Simulation summary

Formula & Symmetry & Case & Functional & Remark & Result \\
\hline
the reaction Ti(CH3)2Cp2* → Ti(CH3)Cp2* + CH3* on Si-terminated C54-TiSi2(111) & - & - & optB88-vdW//rev-vdW-DF2 & the same calculation in rev-vdW-DF2 missed its lab check; the barrier may be too low, as DFT didn't follow the whole path & activation energy (E$_a$) relative to the adsorbed reactant state 0.19 eV; apparent activation energy relative to the gas-phase reactant -0.62 eV \\
MoSi$_2$ & I4/mmm, #139 & freestanding 0.39 nm (001) film, 3 atomic planes, both surfaces ending in Si 1.29 Å above the adjacent Mo plane as cut & PBEsol on rescaled r2SCAN geometries & the relaxation wasn't fully converged; functionals differ widely on its moments & density of states at the Fermi level 1.33 states/(eV atom) \\
wurtzite ZnO with Na on 8.33% of the cation sites and In on 8.33% of the cation sites & - & stress-free, one quasi-random Zn40Na4In4O48 cell, single domain & r2SCAN+rVV10 & not checked against measurements & piezoelectric stress coefficient e$_{33}$ 1.44 C/m²; piezoelectric stress coefficient e$_{31}$ -0.66 C/m²; piezoelectric stress coefficient e$_{15}$ -0.52 C/m²; effective piezoelectric stress coefficient e$_{31}$,f of a clamped film -1.53 C/m² \\
amorphous SiO$_2$ surface bearing 4.1 OH groups per nm² & - & reaction [C2H3O2]* + Ru(dmbd)(CO)3 → [C2H3O2]Ru(dmbd)(CO)2* + CO (Ru(dmbd)(CO)3 = tricarbonyl(2,3-dimethylbutadiene)ruthenium) at a full inhibitor layer of acetic acid (bound by AcOH + OH* → C2H3O2* + H2O; 3.4 per nm²), 10 Pa gas pressure, 1.45 nm² cell & transition-state theory on ωB97M-V//r2SCAN+rVV10 & not checked against measurements; an unconfirmed saddle; one patch of a glass that a learned potential made; the slab has a lower form; with estimated vibrations & log10(net TOF / s⁻¹) at 150 °C, without competing reactions -11.2; log10(net TOF / s⁻¹) at 250 °C, without competing reactions -9.2; log10(net TOF / s⁻¹) at 350 °C, without competing reactions -7.7 \\
a-Si$_3$N$_4$ with 4.3 NH$_2$/nm² and 4.3 NH/nm² & - & reaction NH2* + imidazole → N2C3H3* + NH3, 1.16 nm² of surface per supercell & ωB97M-V//r2SCAN+rVV10 & r2SCAN+rVV10 missed its lab check on barriers; its edge-sharing tetrahedra may be unusually reactive; one patch of a glass that a learned potential made; other bonds change too; the slab has a lower form & ΔE‡ (from the adsorbed state) 1.64 eV; E$_{TS}$ − E(separated reactants) 0.68 eV \\
RuAl & Pm-3m & cleavage on the (310) plane, cut between atomic planes 0.94 Å apart, with Ru and Al outermost on both sides & DFT (r2SCAN) & - & bonds cut per unit area of the cleavage plane 71.2 per nm²; longitudinal stiffness coefficient C$_{nnnn}$ along the plane normal n 360 GPa \\
an O vacancy with added S near the interface of amorphous Al2O3 on amorphous InGaZnO4 & - & 0.4 Å into the amorphous Al2O3 from interface 2 & HISS & one site in one model; includes a wider rearrangement of the stack; an unsure charge correction; a lower structure may be missing; not checked against measurements & binding energy with respect to atomic S (positive = exothermic binding), q = +2 → +2 2.78 eV; E$_b$(S) at E$_F$ = E$_C$ of a-InGaZnO$_4$ (vs. free S atom, E$_b$ > 0 means bound) 3.54 eV \\
non-crystalline SiC hydrogenated to 42 at.% H (cell formula Si$_{40}$C$_{44}$H$_{60}$) & - & reaction Si-CH3 + HF → Si-F + CH4 of one molecule with one Si-CH3 bond, at one 1.88 Å bond picked as typical, with the attacked Si bonded to 1 H and 3 C, and the leaving C to 3 H and 1 Si at angles of 109°, 111° and 115° to the bond, in the product & r2SCAN+rVV10 & the glass is a bond-switching model & d(Si–F) between the attacked atom and the F from the molecule 1.63 Å \\
Al$_2$Cu & I4/mcm, #140 & interstitial copper (Cu$_{i}$) & r2SCAN + dilute-defect thermodynamics & not checked against measurements & effective defect formation energy in the stoichiometric compound at low temperature 1.22 eV \\
amorphous HfO$_2$ surface bearing 6.7 OH groups per nm² & - & H2O adsorbed on a full inhibitor layer of pyrrole (bound by pyrrole + OH* → C4H4N* + H2O; 3.3 per nm²), 10 Pa gas pressure, 1.19 nm² cell & transition-state theory on ωB97M-V//r2SCAN+rVV10 & r2SCAN+rVV10 missed its lab check on layers' densities and losses; one patch of a glass that a learned potential made & lg θ$_{eq}$ for molecular adsorption at 250 °C, with no reactions considered -2.1 \\
NV$_2$ & P$\bar{3}$1m, #162 & cobalt diffusing by the vacancy mechanism, replacing vanadium, paired with a vacancy on the V sublattice, rich limits from elemental solids or vacancy formation energy falling to zero, secondary compounds ignored & RPBE on r2SCAN geometries & the same calculation in r2SCAN missed its lab check; a lower path may be missing; diffusion in real samples may be far faster & activation energy for diffusion including vacancy formation in the vanadium-rich limit 4.59 eV; activation energy for diffusion including vacancy formation in the nitrogen-rich limit 3.32 eV \\
gas-phase reaction cyclo[CH2CH2CH2CHCH] → CpH + H2 & - & - & PBE0-D3(BJ) & - & transition-state imaginary frequency, given as a positive number 1345 1/cm; breaking C-H bond distance at the TS 1.57 Å; d(H–H) at the saddle point for the bond being formed 0.96 Å \\